Simulation summary

crystal  symmetry  case  theory  remark  result
2H-molybdenum disulphide  -  Na at an interstitial site (Na_i)  r2SCAN+rVV10 with HSE06 band edges  a lower state may be missing  highest stable charge state 1 e; lowest stable charge state q 0.00 e
a-In-Ga-O (cation ratio In:Ga = 1:1)  -  Ga atom (bonded to 5 O; to 4 O without the defect; 3.49 Å from the defect) at interstitial H (charge -1; as H on metal; nearest metals In at 1.7 Å, In at 2.0 Å, Ga at 3.2 Å, Ga at 3.5 Å and In at 3.5 Å)  LAK on r2SCAN geometries  such values missed their lab check; a learned potential made the glass; usually not the lowest form at this charge; includes a lasting rearrangement of the glass  C_Q (e²qQ/h) of ⁷¹Ga -9.1 MHz
organosilicate glass (SiCOH) with CH3/Si = 1 (Si22C22O33H66 model)  -  one CO molecule, at one cell's bottleneck, centred 1.36 Å from the nearest atom of the undisturbed glass, closest contact C to H 2.55 Å  r2SCAN+rVV10  not checked against measurements; the glass is a bond-switching model; a lower path may be missing; the top is approximate, as no saddle converged  ETS − E_gas for permeation (TS: highest point of the easiest path through the glass, gas: free-gas reference state) 0.12 eV; Ea for diffusion (highest transition state on the easiest route through the glass vs. the most stable site) 0.37 eV; ΔZPE (permeation barrier) 0.03 eV
NH2⁻ + MoO2(NH2) fragmentation channel in DEA to gaseous MoO2(NH2)2  -  -  CCSD(T)//ωB97X-D3(BJ)  not checked against measurements; some of this molecule's thresholds have a large triples correction  thermochemical reaction threshold ΔE(0 K) 3.04 eV
CHCHCHCHCCHC* → CHCHCCHC* + C2H2* on Rh(111)  -  -  RPBE//rev-vdW-DF2  -  transition-state energy relative to the adsorbed reactant 1.23 eV
gaseous NiH(dmap)  -  name: (1-dimethylamino-2-propoxo)hydridonickel  ωB97M-V//ωB97X-D3(BJ)  not checked against measurements  IE_ad 8.01 eV; EA (vertical) 0.49 eV; adiabatic electron affinity 0.86 eV; E(neutral) − E(anion) at the anion's equilibrium geometry 1.02 eV
wurtzite zinc oxide  No. 186  Mg incorporated on the Zn sublattice paired with H at an interstitial site (Mg_Zn–H_i), charge +1, Cs symmetry, local vibrational mode: the highest of 7 found about its light atoms, mainly a stretch of O-H  DFT (r2SCAN)  -  harmonic frequency shift on replacing the defect's hydrogen with deuterium -1007.1 cm^-1; harmonic isotopic frequency ratio ω_H/ωD (D substituted for the H atom of the defect) 1.375; harmonic isotopic shift on replacing ¹⁶O with ¹⁸O at a site 0.97 Å from the defect's H -11.6 cm^-1
gas-phase abstraction Co(tmeda)Cl2 + H → Co(CH3N(CH3)CH2CHN(CH3)CH3)Cl2 + H2  -  tmeda: tetramethylethylenediamine  ωB97X-D3(BJ)  spin-contaminated  ΔS_act at 298 K and 1 bar (triplet PES, separated reactants as reference) -86.3 J/(mol K); vibrational zero-point energy of the triplet transition state relative to that of the isolated reactants -4.6 kJ/mol
wurtzite AlN(0001) film sandwiched between two Mo(110) electrodes under short-circuit boundary conditions  -  8 cation planes thick, bcc Mo strained to fit the film, abrupt single-domain model, polarized from bottom to top, with one N moved from the film's outermost layer into the electrode at the top interface, one per 42 Å², neutral cell  LDA on r2SCAN+rVV10 geometries  not checked against measurements  energy with that N displaced into the electrode, relative to leaving it in place 2.44 eV
hydrolytic scission of the Si–N linkage of Si(OH)3-NH2, a molecular model of silicon nitride, facilitated by F⁻ in aqueous medium  -  3 further explicit waters, etchant at 1 mol/L, associative path  DLPNO-CCSD(T)/CBS//B3LYP-D4 plus ωB97M-V/SMD solvation  this method missed its lab check; a lower path may exist; ωB97M-V's Si-N barriers are far below those from measured etch rates  maximum Gibbs energy rise from the reactants or any minimum to a later transition state at 25 °C 61.2 kJ/mol; decadic logarithm of the Eyring–Polanyi rate per bond in s⁻¹ at 25 °C with etchant at 1 mol dm⁻³ 2.1
initially bare TiN(100), then modified (N replaced by 3 Cl: 2.8 per nm²)  -  recoil ejection of Cl from the surface, kick along the outward normal to the Cl atom, which has 2 Cl-Ti bonds to the surface and is outermost, 0.71 nm² cell at 0 K, one trajectory after a recoil of 6.832 eV  r2SCAN molecular dynamics  the fragment may still share charge with the slab where its flight was stopped  normal translational energy En of Cl at time 8.76 fs 6.39 eV; normal translational energy En of Cl at time 18.16 fs 5.58 eV; normal translational energy En of Cl at time 26.5 fs 4.84 eV; normal translational energy En of Cl at time 37.27 fs 3.97 eV; normal translational energy En of Cl at time 48.99 fs 3.15 eV; normal translational energy En of Cl at time 61.76 fs 2.47 eV
AlHI(a) → AlI(a) + H(a) on CoAl(110)-Al/Co  -  -  RPBE//rev-vdW-DF2  this method puts whole depositions too far uphill  ΔrE for separately adsorbed species -0.16 eV
gas-phase reaction SiF4 + H2O → SiF3(OH) + HF  -  -  ωB97M(2)//PBE0-D3(BJ)  -  enthalpy of reaction at 298 K 29.7 kJ/mol
the gas-phase dissociative electron attachment e⁻ + ScCl2Br → ScClBr⁻ + Cl  -  -  PBE0-D3(BJ)//ωB97X-D3(BJ)  not checked against measurements  thermochemical reaction threshold ΔE(0 K) 3.63 eV
oxygen interstitial defect in a-In-Zn-O, In/Zn = 1/3  -  charge 0, as a peroxide ion, with O bonded to Zn at 1.94 Å, Zn at 2.09 Å, In at 2.42 Å, and O bonded to Zn at 2.01 Å, In at 2.16 Å, Zn at 2.50 Å  DFT (r2SCAN)  a learned potential made the glass  length of the O-O bond 1.489 Å; harmonic frequency of the defect's highest localized mode with the host clamped 851 cm^-1; avg. Bader charge per atom of that O -0.71 e
gas-phase dissociation InH(OiPr) → In(OiPr) + H  -  -  CCSD(T)//ωB97X-D3(BJ)  not checked against measurements  dissociation energy at 0 K 0.82 eV
the gas-phase ion-pair formation e⁻ + FeCl2(CO)4 → FeCl(CO)4⁺ + Cl⁻ + e⁻  -  -  B2GP-PLYP-D3(BJ)//ωB97X-D3(BJ)  not checked against measurements; a ground state's spin is unsure  thermochemical reaction threshold ΔE(0 K) 7.12 eV
corundum (aluminum oxide)  -  vacancy on the O sublattice, neutral  hybrid DFT (HSE06)  a lower structure may have been missed; this charge state may not be the stable one  vacancy–Al distance (2 nearest Al atoms) 1.75 Å; distance from the vacancy site to the 3rd–4th closest Al atoms 1.98 Å
vacuum-separated Hf0.5Zr0.5O2 (111) slab containing 5 cation planes and constructed from the non-centrosymmetric orthorhombic structure (space group Pca2_1)  -  polar axis c, Hf and Zr in alternate planes, 1×2 cell, with 3 × (F⁻ added on the positive face and O replaced by F on the negative face) per 91 Å² cell  r2SCAN+rVV10  not checked against measurements  effective coordination number CN_eff for cation plane 1, starting from the surface with positive polarization charge 5.8; effective coordination number CN_eff for cation plane 2, starting from the surface with positive polarization charge 6.9; effective coordination number CN_eff for cation plane 3, starting from the surface with positive polarization charge 6.7; effective coordination number CN_eff for cation plane 4, starting from the surface with positive polarization charge 6.7; effective coordination number CN_eff for cation plane 5, starting from the surface with positive polarization charge 5.9
acac adlayer on mixed Co/Si-terminated CoSi2(110)  -  1.62 nm² cell, acac: acetylacetonate  RPBE//rev-vdW-DF2  not checked against measurements  ΔEf per adsorbate at θ = 0.6 nm⁻² (ref. CH4(g), H2O(g), H2(g)) 6.01 eV; ΔEf per adsorbate at θ = 1.2 nm⁻² (ref. CH4(g), H2O(g), H2(g)) 6.11 eV; ΔEf per adsorbate at θ = 1.9 nm⁻² (ref. CH4(g), H2O(g), H2(g)) 6.19 eV; ΔEf per adsorbate at θ = 2.5 nm⁻² (ref. CH4(g), H2O(g), H2(g)) 6.44 eV; ΔEf per adsorbate at θ = 3.1 nm⁻² (ref. CH4(g), H2O(g), H2(g)) 6.80 eV; ΔEf per adsorbate at θ = 3.7 nm⁻² (ref. CH4(g), H2O(g), H2(g)) 7.21 eV
gas-phase complex formed between HfCl4 and SiH(OSiH3)3 before they react to yield Hf(Si(OSiH3)3)Cl3 and HCl  -  singlet; second reactant: a molecular model of a hydride; surface modeled: silica  r2SCAN-D4//ωB97X-D3(BJ)  not checked against measurements  enthalpy at 298 K with respect to the infinitely separated reactants -60.3 kJ/mol
amorphous HfO2 with 6.7 OH per nm²  -  reaction O-H* + HfI4 → O-HfI3* + HI at a full inhibitor layer of ethanol (bound by EtOH + OH* → C2H5O* + H2O; 5.9 per nm²), 1.19 nm² cell  r2SCAN+rVV10  not checked against measurements; one patch of a glass that a learned potential made  reaction energy from the separated reactants to the adsorbed products 0.08 eV
a shorted capacitor of wurtzite AlN (0001) between N-ended MoN(0001) electrodes  -  8 cation planes thick, NiAs-type MoN strained to fit the film, abrupt single-domain model  r2SCAN+rVV10  not checked against measurements; an electrode reconstructed  out-of-plane polarization ratio P_mid-film/P_bulk 102 %
β-gallium(III) oxide  -  F incorporated on the O sublattice paired with a Ga vacancy (F_O–V_Ga), charge 0, spin 1, on the Ga site with 4 O at a mean 1.84 Å and the O site with 3 Ga at a mean 1.91 Å, about C1 symmetry, nucleus: Ga with 4 O at 1.83 to 1.87 Å, 3.53 Å from the atom with the most spin  PBEsol on HSE06 geometries  -  ⁶⁹Ga quadrupole coupling constant -20.8 MHz; site spin magnetisation (Voronoi-cell integration) -0.003 electrons
Si(OSiH3)2(OH)-OH cluster model of SiO2 at the second transition state of Si–O cleavage by HF(aq) with H3O⁺(aq)  -  3 further explicit waters, etchant at 1 mol/L, its parts already together, associative path; at this point: H transfer  B3LYP-D4/C-PCM  -  Si(central)–O(leaving) bond length 1.662 Å; magnitude of the unstable-mode frequency 518 cm^-1
vitreous ZrSiO4  -  reaction Zr-O + H2O → Zr-OH + H-O of one molecule with one Zr-O bond, at one 2.07 Å bond picked for a low transition state, with the attacked Zr bonded to 5 O, and the leaving O to 3 Zr at angles of 99° and 155° to the bond, in the product  r2SCAN+rVV10  a learned potential made the glass; other bonds change too; the attacked bond doesn't fully break  separation between the Zr under attack and the departing O 2.22 Å; distance of the molecule's oxygen atom from the attacked zirconium atom 2.20 Å; distance between the O of the molecule and the transferred H 2.07 Å; distance between the leaving O and the transferred H 0.98 Å
amorphous Si3N4 with surface concentrations [F] = 4.3 nm⁻² and [NH] = 4.3 nm⁻²  -  etch step (*N)2SiF2 + CF4(g) → (*N)SiF3 + *N(CF3) (CF4 breaking the Si-N back bond; once the site has reacted with 1 HF), at the Si that starts bonded to F at 1.58, F at 1.58, N at 1.72 and N at 1.74 Å, whose 1.72 Å bond breaks, 1.16 nm² cell  r2SCAN+rVV10  not checked against measurements; one patch of a glass that a learned potential made; one site of one small amorphous model; the surface is metastable, as it has a lower form  binding energy of the reactant to the surface (negative if bound) -0.33 eV
Cu(100) with a top layer of composition Cu0.75Ag0.25  -  -  r2SCAN+rVV10  the added element's arrangement is assumed  d-band center of surface-layer Ag relative to the Fermi level -4.59 eV; d-band center of surface-layer Cu relative to the Fermi level -2.55 eV
gas-phase dissociative ionization e⁻ + MoO2(Me-amd)2 → MoO(Me-amd)2 + O⁺ + 2 e⁻  -  Me-amd: N,N'-dimethylacetamidinato  r2SCAN-D4//ωB97X-D3(BJ)  not checked against measurements  thermochemical reaction threshold ΔE(0 K) 19.22 eV
the aqueous cleavage of the Ge-O bond of Ge(GeH3)3-OH (a cluster model of germanium) by HF2⁻  -  3 further explicit waters, etchant at 1 mol/L, associative path  r2SCAN-D4/SMD//B3LYP-D4  this method missed its lab check  maximum Gibbs energy rise from the reactants or any minimum to a later transition state at 25 °C 46.7 kJ/mol; decadic logarithm of the Eyring–Polanyi rate per bond in s⁻¹ at 25 °C with etchant at 1 mol dm⁻³ 4.6
3C-SiC (space group F-43m) with 1.56% of the Si atoms replaced by Al (7.6×10²⁰ cm⁻³)  -  periodic array of neutral dopants, at the undoped r2SCAN lattice, no spin-orbit coupling  HSE06 on r2SCAN geometries  not checked against measurements  valence band maximum relative to the Fermi level in the undoped crystal with the same hole density and a uniform neutralising background 0.107 eV
dissociation of adsorbed Ta(CH3)(NH2)Cl2 to adsorbed Ta(NH2)Cl2 and CH3 on N-terminated ε-TaN(10-11)  -  -  harmonic transition-state theory on RPBE//rev-vdW-DF2  the barrier may be too low, as DFT didn't follow the whole path  decadic logarithm of the forward rate coefficient in s⁻¹ at 200 °C 7.0; decadic logarithm of the forward rate coefficient in s⁻¹ at 300 °C 8.0; decadic logarithm of the forward rate coefficient in s⁻¹ at 400 °C 8.8; log₁₀(k_−1/s⁻¹), reverse step, per site with θ = 1 for each reacting adsorbate, T = 300 °C 1.1